{"compound": "Zr₅C₄N", "space_group": "Immm", "system": "neutral carbon monovacancy (site 2 of 2), 30-atom supercell", "method": "DFT (r2SCAN)", "average displacement of first-nearest-neighbor atoms away from the defect site [angstrom]": 0.109, "maximum host-atom displacement Δr_max [angstrom]": 0.131}